Relaxed structures from a DFT study of an N vacancy near the interface of Si3N4 on Si(111)

They can include metastable forms and reference structures, such as a clean host or a free molecule. Learned potentials proposed many of the starting structures, and made any amorphous part.

A periodic cell (H50N165Si344, charge +1), relaxed in HSE06:
559
Lattice="11.5491 13.3358 0 -11.5491 13.3358 0 -0.9832 0.6514 26.3475" pbc="T T T"
Si 1.61 3.388 0.499
Si -4.115 6.506 0.456
Si -0.403 6.687 0.47
Si 1.606 16.733 0.481
Si -4.117 19.841 0.455
Si -0.408 20.017 0.458
Si 3.612 6.924 0.572
Si 3.605 20.25 0.563
Si -5.86 10.204 0.712
Si 1.785 10.184 0.658
Si 5.689 10.203 0.715
Si 11.224 13.648 0.73
Si -0.322 13.656 0.712
Si -6.268 16.938 0.704
Si 5.283 16.934 0.7
Si 1.781 23.511 0.651
Si -8.056 13.523 0.771
Si 3.488 13.531 0.767
Si -2.224 10.237 0.927
Si -2.227 23.567 0.929
Si -2.201 3.386 0.995
Si -2.204 16.722 0.993
Si -4.055 13.525 1.135
Si 7.49 13.518 1.149
Si 1.645 5.687 1.188
Si 1.638 19.023 1.187
Si -0.228 9 1.261
Si -0.232 22.328 1.259
Si 7.478 8.849 1.396
Si -4.069 8.851 1.388
Si -7.864 9.094 1.449
Si 3.688 9.1 1.46
Si -9.972 12.393 1.488
Si -6.076 12.405 1.541
Si 1.576 12.401 1.486
Si 5.466 12.405 1.543
Si -6.102 19.098 1.53
Si 5.446 19.097 1.522
Si -2.219 5.665 1.593
Si -8.06 15.721 1.569
Si 3.485 15.727 1.562
Si -4.284 15.815 1.606
Si 7.266 15.812 1.604
Si -2.22 19 1.59
Si -0.222 2.41 1.717
Si -0.221 15.751 1.709
Si -2.11 12.428 1.789
Si 9.435 12.419 1.799
Si 1.673 5.688 3.67
Si -0.219 9.011 3.716
Si 1.668 19.023 3.672
Si -0.224 22.343 3.718
Si -4.096 8.979 3.789
Si 3.645 9.049 3.823
Si 7.453 8.975 3.8
Si 3.634 22.381 3.814
Si -2.193 5.71 3.93
Si -9.917 12.391 3.861
Si -6.06 12.407 3.884
Si 1.636 12.394 3.859
Si 5.488 12.406 3.886
Si -7.989 15.722 3.915
Si 3.559 15.725 3.908
Si -4.159 15.754 3.945
Si 7.391 15.753 3.941
Si -2.195 19.046 3.931
Si -6.033 19.081 3.894
Si 5.514 19.081 3.884
Si -0.242 2.379 4.026
Si -0.24 15.717 4.021
Si -2.118 12.394 4.073
Si 9.429 12.386 4.08
Si 1.699 7.902 4.537
Si 1.689 21.233 4.548
Si 3.572 4.617 4.636
Si -2.144 7.947 4.618
Si -4.119 11.247 4.593
Si 7.426 11.244 4.601
Si -7.973 11.266 4.605
Si 3.578 11.269 4.613
Si 3.57 17.954 4.631
Si -2.145 21.279 4.629
Si -0.227 4.627 4.653
Si 5.534 7.949 4.692
Si -6.02 7.952 4.67
Si -0.211 11.209 4.679
Si -9.875 14.588 4.742
Si -6.059 14.621 4.708
Si 1.676 14.591 4.74
Si 5.489 14.622 4.705
Si 9.335 14.636 4.747
Si -4.126 17.959 4.72
Si -0.231 17.962 4.659
Si 7.422 17.959 4.71
Si -0.213 24.539 4.685
Si -2.212 14.642 4.751
Si 1.698 7.901 6.932
Si -7.959 11.264 6.95
Si -0.254 4.603 7.019
Si -6.03 7.949 7.021
Si -2.166 7.933 6.982
Si -4.131 11.272 6.968
Si -0.229 11.263 7.02
Si 3.597 11.266 6.958
Si 7.415 11.27 6.977
Si -7.959 17.929 7.025
Si -0.258 17.937 7.029
Si 3.59 17.932 7.018
Si 1.681 21.23 6.95
Si -2.169 21.265 6.997
Si -0.234 24.597 7.025
Si -4.105 4.611 7.053
Si 5.528 7.942 7.051
Si -9.872 14.6 7.087
Si -6.036 14.616 7.058
Si -2.208 14.618 7.103
Si 1.683 14.601 7.086
Si 5.515 14.618 7.055
Si 9.339 14.613 7.095
Si -4.104 17.945 7.066
Si 1.695 10.135 7.716
Si -2.191 10.168 7.706
Si -2.195 23.501 7.72
Si 1.69 23.47 7.719
Si 1.657 3.503 7.849
Si -4.108 6.835 7.788
Si -0.229 6.82 7.76
Si 3.609 6.801 7.809
Si -6.046 10.179 7.787
Si 5.506 10.177 7.809
Si -11.81 13.505 7.84
Si -7.939 13.46 7.792
Si -0.257 13.506 7.836
Si 3.616 13.463 7.797
Si 1.659 16.84 7.848
Si -0.25 20.144 7.799
Si 3.609 20.141 7.796
Si -4.097 20.161 7.825
Si -2.188 3.493 7.862
Si -4.138 13.483 7.862
Si 7.41 13.482 7.865
Si -6.016 16.839 7.866
Si -2.189 16.833 7.885
Si 5.534 16.842 7.858
Si -2.194 10.164 10.028
Si 1.695 10.165 10.04
Si -2.197 23.501 10.044
Si 1.688 23.5 10.041
Si -4.129 6.818 10.136
Si -0.229 6.806 10.108
Si -6.049 10.173 10.148
Si -7.921 13.447 10.124
Si 3.637 13.452 10.13
Si -2.204 3.468 10.238
Si 1.643 3.507 10.227
Si 3.627 6.772 10.18
Si 5.504 10.174 10.175
Si -11.805 13.54 10.211
Si -0.247 13.535 10.206
Si 1.656 16.846 10.225
Si 5.572 16.838 10.244
Si -4.112 20.14 10.185
Si -0.261 20.123 10.164
Si 3.634 20.114 10.161
Si -4.147 13.468 10.256
Si 7.403 13.473 10.26
Si -5.982 16.832 10.255
Si -2.207 16.804 10.271
Si -0.246 9.066 10.714
Si -0.251 22.397 10.724
Si 3.564 9.012 10.842
Si -4.098 9.054 10.831
Si -7.941 15.678 10.828
Si 3.62 15.684 10.831
Si 3.565 22.352 10.828
Si -2.189 5.728 10.869
Si -9.857 12.382 10.873
Si -2.17 12.353 10.869
Si 1.701 12.381 10.87
Si 9.375 12.356 10.887
Si -4.094 22.384 10.86
Si 1.686 5.741 11.017
Si -2.21 19.031 11.018
Si 1.695 19.085 10.999
Si -0.281 2.431 11.116
Si -6.073 12.344 11.092
Si 5.48 12.351 11.116
Si -0.268 15.763 11.106
Si -5.996 19.046 11.117
Si 5.555 19.052 11.106
Si -4.107 15.664 11.172
Si 7.449 15.675 11.163
Si -0.278 9.069 13.003
Si -0.282 22.395 13.011
Si -4.149 9.067 13.15
Si -7.955 15.664 13.125
Si 3.62 15.683 13.127
Si 3.487 22.382 13.141
Si -2.195 5.795 13.189
Si 3.48 9.031 13.156
Si -2.166 12.318 13.188
Si 9.379 12.337 13.21
Si -9.883 12.438 13.209
Si 1.68 12.432 13.205
Si -4.133 22.397 13.181
Si 1.766 5.794 13.409
Si -2.258 19.052 13.402
Si 1.807 19.154 13.376
Si -6.148 12.284 13.52
Si -0.27 15.866 13.538
Si -0.311 2.566 13.551
Si 5.407 12.313 13.553
Si 7.471 15.636 13.641
Si -5.958 19.056 13.566
Si 5.604 19.067 13.552
Si -4.1 15.598 13.653
Si -2.182 8.035 13.874
Si -0.193 11.244 13.886
Si -2.169 21.339 13.909
Si -0.204 24.579 13.896
Si -6.111 8.088 14.001
Si 5.444 8.09 14.017
Si -4.096 11.232 14.006
Si 7.455 11.238 14.027
Si -9.902 14.696 14.024
Si 1.696 14.677 14.025
Si 1.531 8.057 14.081
Si -7.9 17.802 14.063
Si 3.658 17.811 14.084
Si 1.549 21.413 14.072
Si -0.26 5.029 14.212
Si -8.154 11.119 14.166
Si 3.398 11.112 14.17
Si -0.186 18.345 14.207
Si -3.908 4.648 14.341
Si -2.02 14.372 14.273
Si 9.529 14.394 14.299
Si -6.256 14.489 14.325
Si 5.331 14.547 14.344
Si -4.065 17.867 14.557
H -3.917 11.051 15.478
H 7.639 11.057 15.499
N -1.874 8.215 15.593
N -6.159 8.704 15.62
N 5.406 8.747 15.621
N 0.146 11.223 15.626
N -1.797 21.536 15.608
N 0.163 24.579 15.631
N -9.622 14.815 15.736
N 1.976 14.776 15.732
N -7.929 17.179 15.68
N 3.541 17.216 15.688
N -0.541 5.872 15.825
N 1.037 8.432 15.8
N -8.523 10.486 15.817
N 3 10.459 15.814
H -4.613 15.437 15.761
H 7.12 15.472 15.804
N 1.093 21.813 15.795
N -1.704 13.584 15.851
N 9.845 13.589 15.862
N -0.249 19.229 15.881
N -3.445 4.798 16.032
H -2.19 9.105 15.963
H -2.127 22.414 15.992
N -6.811 14.473 16.063
N 4.795 14.577 16.071
H -5.411 8.354 16.213
H 6.229 8.532 16.177
H -0.722 16.273 16.23
Si -0.427 7.619 16.313
Si 1.33 10.111 16.321
Si -8.196 15.534 16.289
Si 3.355 15.582 16.308
Si -0.335 21.001 16.342
Si 1.357 23.48 16.324
H 1.559 14.105 16.378
H -10.054 14.159 16.391
Si -1.828 5.011 16.649
Si -7.237 9.579 16.628
Si 4.308 9.597 16.631
H -0.288 3.186 16.682
Si -0.575 12.398 16.661
Si -0.583 25.743 16.667
N -4.548 15.591 16.764
N 7.181 15.577 16.814
N -1.425 16.769 16.763
Si -1.37 18.45 16.844
N -1.257 3.398 16.875
Si -4.464 17.258 17.109
Si -2.788 13.338 17.183
Si 8.766 13.374 17.206
N -4.513 13.005 17.264
N 7.046 13.022 17.279
Si 7.122 17.271 17.262
Si -7.629 17.714 17.271
Si 4.043 17.73 17.276
Si -5.66 14.427 17.386
Si 5.954 14.496 17.382
H 3.202 7.671 17.507
H -3.357 7.907 17.541
N 5.648 17.941 17.5
N -5.954 18.053 17.534
H 3.247 20.969 17.513
H -8.042 12.392 17.568
H 3.52 12.433 17.581
H 2.029 18.803 17.647
H -3.322 21.509 17.561
H 1.973 5.575 17.653
N -6.323 10.569 17.69
N 5.223 10.584 17.691
N -1.873 11.923 17.675
N -10.899 13.066 17.742
N 0.653 13.061 17.729
N -1.876 25.254 17.671
N 3.668 8.524 17.79
N 3.671 21.849 17.792
N -8.264 16.196 17.873
N 3.269 16.215 17.888
N -2.241 19.207 17.936
N 2.906 5.529 18.046
N -0.703 8.167 18.044
N 0.991 10.413 18.02
Si -4.934 11.498 18.048
N 2.962 18.874 18.031
N 0.996 23.743 18.025
Si 6.615 11.523 18.053
N -0.66 21.452 18.062
N -1.977 5.826 18.16
H -11.271 13.874 18.235
H 0.334 13.912 18.182
Si -1.995 16.095 18.248
Si -1.895 2.718 18.302
H -5.786 18.675 18.322
Si -2.293 20.795 18.316
Si -2.27 7.451 18.398
N -2.229 14.421 18.385
N 9.395 14.38 18.445
N -3.689 10.37 18.535
N 7.848 10.391 18.541
N -8.33 12.151 18.51
N 3.221 12.164 18.512
N -3.364 3.62 18.646
N -3.476 16.987 18.554
Si -9.996 11.939 18.719
Si 1.558 11.943 18.713
H -1.537 5.372 18.951
Si 0.088 9.351 19.038
N -6.449 14.752 19.016
N 5.14 14.779 19.019
Si 0.099 22.671 19.046
Si -2.302 11.225 19.148
H 0.051 16.954 19.068
Si -2.3 24.562 19.144
H 0.14 3.535 19.184
Si -7.098 11.153 19.185
Si 4.455 11.169 19.187
Si -7.103 8.387 19.302
Si 4.436 8.4 19.303
N -0.667 16.299 19.344
N -5.411 8.121 19.376
N -5.422 21.459 19.366
N -0.592 2.892 19.453
N -5.663 12.07 19.484
N 5.885 12.078 19.494
H -4.256 14.413 19.522
H 7.335 14.423 19.546
Si -7.805 15.879 19.459
Si 3.775 15.903 19.45
Si -4.194 9.257 19.681
Si 3.09 18.92 19.741
Si -4.188 22.592 19.665
Si 3.044 5.591 19.764
Si -2.889 14.023 19.916
H -9.922 15.053 19.933
H 1.647 15.103 19.92
N -3.066 7.788 19.997
N -1.2 10.168 20.008
Si 8.692 14.009 19.952
N -3.076 21.104 19.963
N -1.202 23.489 20.001
N 3.693 7.135 20.135
Si -3.79 17.55 20.123
N 3.718 20.467 20.149
Si -3.752 4.18 20.18
Si -5.977 13.578 20.178
Si 5.584 13.596 20.176
N -7.494 17.508 20.235
N -5 18.777 20.22
N -4.932 5.421 20.296
N -7.421 9.815 20.272
N 4.123 9.823 20.269
N 8.6 12.335 20.322
N -2.956 12.351 20.308
N 4.075 17.506 20.268
N 1.183 9.011 20.352
N 1.511 11.972 20.446
N 1.195 22.34 20.357
N 1.518 6.119 20.549
Si -4.712 7.021 20.477
N -10.039 11.968 20.451
N -9.121 15.329 20.494
N 2.452 15.329 20.494
N 1.536 19.45 20.52
Si -4.705 20.369 20.468
Si 2.197 7.704 20.838
H -2.462 7.892 20.817
Si 2.213 21.025 20.831
H -2.447 21.185 20.765
N -2.258 4.53 20.938
Si -1.205 16.544 20.937
N -2.318 17.883 20.905
Si -1.176 3.158 21.025
N -2.4 15.191 21.1
N -4.338 9.944 21.214
N 7.211 9.93 21.207
N 9.171 15.157 21.163
N -4.793 16.603 21.189
N 6.778 16.58 21.234
Si -6.062 17.766 21.215
Si 5.514 17.757 21.225
N -7.177 12.95 21.273
N 4.372 12.969 21.268
Si 1.365 10.494 21.374
Si 1.36 23.82 21.376
Si -8.781 12.506 21.628
Si 2.772 12.519 21.621
N -4.992 14.021 21.559
N 6.572 13.997 21.572
Si 7.742 11.545 21.71
Si -3.801 11.554 21.712
N 0.278 17.265 21.733
N 0.343 3.919 21.799
Si -1.33 10.106 21.787
Si -1.341 23.432 21.782
Si 0.661 5.58 21.923
Si -3.948 15.331 21.948
Si 0.634 18.919 21.863
Si -7.783 9.645 22.04
Si 3.77 9.655 22.036
Si 7.612 15.303 21.978
N -5.01 7.363 22.148
N -5.01 20.687 22.138
Si -9.48 15.304 22.215
Si 2.098 15.297 22.206
N -8.811 10.931 22.343
N 2.745 10.943 22.337
N 2.724 8.27 22.38
N 2.727 21.589 22.383
Si -2.117 5.043 22.529
N -0.839 6.213 22.535
Si -4.94 8.986 22.545
N 0.154 10.441 22.521
Si -2.138 18.379 22.502
N -0.864 19.554 22.495
Si -4.936 22.313 22.539
N 0.144 23.767 22.517
N -2.419 11.177 22.595
Si 5.493 13.143 22.574
Si -6.055 13.153 22.572
N -2.428 24.504 22.599
N -1.934 8.707 22.759
N -9.117 13.687 22.765
N 2.43 13.682 22.774
N -1.946 22.037 22.756
N -6.369 18.332 22.858
N 5.201 18.327 22.872
N -5.007 11.908 22.997
N 6.529 11.888 22.997
H 2.605 5.495 23.121
N 5.086 9.546 23.057
N -6.463 9.565 23.059
H 2.561 18.788 23.095
N -10.948 15.258 23.195
N 0.623 15.295 23.171
N -8.216 16.038 23.246
N 3.354 16.031 23.245
N -3.484 5.517 23.327
N 1.687 5.898 23.292
N -3.503 18.841 23.318
N 1.648 19.206 23.259
N -1.598 3.609 23.395
Si -5.082 6.118 23.393
N -1.607 16.968 23.391
Si -5.093 19.453 23.392
Si 0.099 3.526 23.498
Si 0.09 16.888 23.458
N -3.738 15.265 23.644
Si -1.079 20.81 23.642
Si -1.068 7.484 23.661
N 7.815 15.242 23.673
Si 1.971 7.554 23.783
Si -2.639 9.935 23.788
Si 1.955 20.861 23.768
Si -2.644 23.262 23.789
N -6.58 13.921 24.011
N 4.969 13.907 24.018
Si -8.247 14.422 24.028
Si 3.307 14.421 24.032
Si -7.157 17.196 24.003
Si 4.409 17.191 24.003
N 0.424 8.216 24.139
N -4.257 9.55 24.073
Si -5.597 10.67 24.064
Si 5.947 10.652 24.066
N 0.414 21.535 24.126
N -4.261 22.87 24.074
Si 0.191 9.951 24.18
Si 0.183 23.271 24.174
Si -5.183 14.88 24.55
Si -2.421 2.671 24.589
Si 6.363 14.863 24.566
Si -2.421 16.02 24.576
N -1.377 10.176 24.908
Si -10.958 15.05 24.904
Si 0.597 15.081 24.883
N -5.943 16.334 24.869
N 5.61 16.321 24.884
N -1.381 23.498 24.91
Si -3.189 5.707 25.009
H 3.897 7.994 24.973
H -9.521 11.167 24.964
H 2.029 11.192 24.971
Si -3.196 19.036 24.998
H 3.883 21.282 24.955
N -1.863 6.88 25.137
N 0.624 16.851 25.143
N -1.869 20.205 25.124
N 0.633 3.492 25.166
N -4.809 6.457 25.155
N 2.962 7.657 25.177
H 4.951 12.246 25.218
H -6.594 12.261 25.224
H -5.265 17.009 25.217
H 6.294 16.993 25.226
N -4.817 19.789 25.151
N 2.946 20.958 25.166
N 1.136 10.829 25.273
H -1.413 11.1 25.318
N -1.189 14.823 25.335
H -8.178 18.908 25.325
H 3.382 18.905 25.317
N 1.13 24.15 25.266
H -1.415 24.425 25.315
N -1.192 1.474 25.353
N 5.066 11.245 25.378
N -6.478 11.26 25.378
N -9.382 14.336 25.382
N 2.163 14.352 25.379
N -7.669 18.035 25.392
N 3.883 18.028 25.389
N -2.998 4.04 25.595
H -3.869 13.345 25.592
H 7.671 13.322 25.609
N -3.011 17.375 25.593
H -3.401 11.274 25.837
H 8.144 11.265 25.839
N -4.462 14.122 25.851
N 7.078 14.099 25.867
